DFT results

ordered Mg0.5Cd0.5Se (space group P3m1, No. 156), neutral H at an interstitial site (H_i), 36-atom host supercell | GGA-PBE (remark: doubtful: the moment doesn't fit the electron count, so bands are partly filled on this k-mesh) | net spin magnetization integrated over the cell: 0.750 μ_B | max. atomic spin moment m_s: 0.053 μ_B
Hg3Al2S6 (space group R3, No. 146), Sn at the Al position (Sn_Al) (site 1 of 2), 1-in-6 replacement | TPSS | net spin magnetization integrated over the cell: 0.997 μ_B | max. atomic spin moment m_s: 0.201 μ_B
ordered MoS0.5Te1.5 (space group P3m1, No. 156), Sb at the Te position (Sb_Te) (site 3 of 3), 8.33% Sb-doped | PW91 (remark: doubtful: the moment doesn't fit the electron count, so bands are partly filled on this k-mesh) | net spin magnetization integrated over the cell: 0.510 μ_B | max. atomic spin moment m_s: 0.059 μ_B
MgMn3Te4 (space group P-4m2), neutral Mn vacancy (site 1 of 2), 32-atom cell | GGA-PBEsol | net spin magnetization integrated over the cell: 2.998 μ_B | max. atomic spin moment m_s: 4.065 μ_B
rock-salt caesium chloride, neutral Cl self-interstitial (Cl_i), 32-atom host supercell | GGA-PBEsol | net spin magnetization integrated over the cell: 1 μ_B | max. atomic spin moment m_s: 0.191 μ_B
ordered Mg0.5Zn0.5O (space group P4/mmm, No. 123), N at the O position (N_O) (next to 4 Mg and 2 Zn), 1-in-16 replacement | revPBE+U | net spin magnetization integrated over the cell: 1 μ_B | max. atomic spin moment m_s: 0.408 μ_B
Ti3MnO8 (space group P63mc, No. 186), Sn at the Ti position (Sn_Ti), 1-in-6 replacement | GGA-PBE | net spin magnetization integrated over the cell: 6.001 μ_B | max. atomic spin moment m_s: 2.775 μ_B
Sc5InN6 (space group P2/m, No. 10), neutral vacant Sc site (Va_Sc) (site 2 of 3), 24-atom host supercell | r2SCAN+D3(BJ)-ATM (remark: doubtful: the moment doesn't fit the electron count, so bands are partly filled on this k-mesh) | net spin magnetization integrated over the cell: 2.124 μ_B | max. atomic spin moment m_s: 0.354 μ_B
sodium manganese(III) oxide (NaMnO2) (space group P2/c, No. 13), Zn at the Mn position (Zn_Mn), 1-in-8 replacement | GGA-PBE | net spin magnetization integrated over the cell: 3 μ_B | max. atomic spin moment m_s: 3.068 μ_B
ordered MgS0.25Te0.75 (space group P3m1, No. 156), Sb at the Te position (Sb_Te) (site 2 of 3), 1-in-12 replacement | GGA-PBE (remark: doubtful: the moment doesn't fit the electron count, so bands are partly filled on this k-mesh) | net spin magnetization integrated over the cell: 0.778 μ_B | max. atomic spin moment m_s: 0.205 μ_B
In2GaP3 (space group P3m1, No. 156), Pb at the Ga position (Pb_Ga) (site 1 of 2), 1-in-6 replacement | PBEsol+D3(BJ) (remark: doubtful) | net spin magnetization integrated over the cell: 0.109 μ_B | max. atomic spin moment m_s: 0.012 μ_B
HfZrSi2O8 (space group I-4m2, No. 119), Al at the Si position (Al_Si) (site 2 of 2), 1-in-6 replacement | DFT-LDA (remark: doubtful) | net spin magnetization integrated over the cell: 0.002 μ_B | max. atomic spin moment m_s: 0.000 μ_B
sulvanite copper niobium sulfide, neutral vacant Nb site (Va_Nb), 32-atom host supercell | LDA+U | net spin magnetization integrated over the cell: 0.998 μ_B | max. atomic spin moment m_s: 0.110 μ_B
AlGaZnO4 (space group Imma, No. 74), Sb at the Zn position (Sb_Zn), 1-in-4 replacement | r²SCAN | net spin magnetization integrated over the cell: 1 μ_B | max. atomic spin moment m_s: 0.100 μ_B
CaBi2O4 (space group Imma, No. 74), Si at the Bi position (Si_Bi) (4-fold site), 1-in-8 replacement | GGA-PBE (remark: doubtful) | net spin magnetization integrated over the cell: 0.056 μ_B | max. atomic spin moment m_s: 0.006 μ_B
ordered W0.5Mo0.5Se2 (space group P-6m2, No. 187), Ta at the W position (Ta_W), 1-in-4 replacement | rev-vdW-DF2 (remark: doubtful: the moment doesn't fit the electron count, so bands are partly filled on this k-mesh) | net spin magnetization integrated over the cell: 0.558 μ_B | max. atomic spin moment m_s: 0.087 μ_B
rutile MgF2 (space group P42/mnm), neutral F vacancy, 24-atom cell | PBE+D3 | net spin magnetization integrated over the cell: 1 μ_B | max. atomic spin moment m_s: 0.038 μ_B
α-germanium(II) telluride (space group R3m, No. 160), neutral antisite Ge on the Te sublattice (Ge_Te), 32-atom host supercell | GGA-PBEsol (remark: doubtful) | net spin magnetization integrated over the cell: 0.043 μ_B
ordered Ge0.5Si0.5O2 (space group Pc, No. 7), B at the Si position (B_Si), 1-in-4 replacement | GGA-PBE | net spin magnetization integrated over the cell: 1 μ_B | max. atomic spin moment m_s: 0.195 μ_B
manganese thiochromite (MnCr2S4) (space group I41/amd, No. 141), In at the Mn position (In_Mn), 1-in-4 replacement | DFT-LDA (remark: doubtful: the moment doesn't fit the electron count, so bands are partly filled on this k-mesh) | net spin magnetization integrated over the cell: 9.104 μ_B | max. atomic spin moment m_s: 3.758 μ_B
K4SnTe4 (space group P-43m, No. 215), As at the Te position (As_Te), 6.25% As-doped | DFT-LDA | net spin magnetization integrated over the cell: 1 μ_B | max. atomic spin moment m_s: 0.774 μ_B
Mg3ZnO4 (space group P4/mmm), N substituting for O (site 3 of 3), under +1.6% of biaxial strain in the (001) plane, 1 in 16 | r2SCAN+D4 | net spin magnetization integrated over the cell: 1 μ_B | max. atomic spin moment m_s: 0.324 μ_B
4H-zinc monosulfide, P at the S position (P_S) (site 1 of 2), 1-in-16 replacement | GGA-PBEsol (remark: doubtful: the moment doesn't fit the electron count, so bands are partly filled on this k-mesh) | net spin magnetization integrated over the cell: 0.555 μ_B | max. atomic spin moment m_s: 0.121 μ_B
ordered Hf0.5Zr0.5O2 (space group P21, No. 4), Sc at the Zr position (Sc_Zr), 1-in-4 replacement | GGA-PBE (remark: doubtful: the moment doesn't fit the electron count, so bands are partly filled on this k-mesh) | net spin magnetization integrated over the cell: 0.609 μ_B | max. atomic spin moment m_s: 0.095 μ_B
ordered AlAs0.5Sb0.5 (space group R3m, No. 160), neutral antisite Al on the As sublattice (Al_As), 28-atom host supercell | GGA-PBE (remark: doubtful: the moment doesn't fit the electron count, so bands are partly filled on this k-mesh) | net spin magnetization integrated over the cell: 0.999 μ_B | max. atomic spin moment m_s: 0.062 μ_B
CsCl-type caesium bromide, neutral Li at an interstitial site (Li_i), 32-atom host supercell | GGA-PBE | net spin magnetization integrated over the cell: 0.935 μ_B | max. atomic spin moment m_s: 0.254 μ_B
Ga3Al3P2N4 (space group Cm, No. 8), C at the P position (C_P) (next to 3 Al and 1 Ga), 1-in-6 replacement | DFT-LDA (remark: doubtful: the moment doesn't fit the electron count, so bands are partly filled on this k-mesh) | net spin magnetization integrated over the cell: 0.876 μ_B | max. atomic spin moment m_s: 0.311 μ_B
pyrophanite (manganese metatitanate), In at the Ti position (In_Ti), 1-in-8 replacement | GGA-PBE | net spin magnetization integrated over the cell: 1 μ_B | max. atomic spin moment m_s: 4.315 μ_B
Li2TaNbO6 (space group Amm2), neutral Li vacancy, 30-atom cell | GGA-PBE | net spin magnetization integrated over the cell: 0.998 μ_B | max. atomic spin moment m_s: 0.164 μ_B
dipotassium tetrachloroplatinate (K2PtCl4) (space group P4/mmm, No. 123), Se at the Cl position (Se_Cl), 1-in-16 replacement | GGA-PBE | net spin magnetization integrated over the cell: 1 μ_B | max. atomic spin moment m_s: 0.269 μ_B
monoclinic hafnium(IV) oxide, Cu at the Hf position (Cu_Hf), 1-in-8 replacement | DFT-LDA | net spin magnetization integrated over the cell: 0.999 μ_B | max. atomic spin moment m_s: 0.344 μ_B
caesium triiodide (CsI3) (space group Pnma, No. 62), Te at the I position (Te_I) (4-fold site), 8.33% Te-doped | SCAN | net spin magnetization integrated over the cell: 1 μ_B | max. atomic spin moment m_s: 0.262 μ_B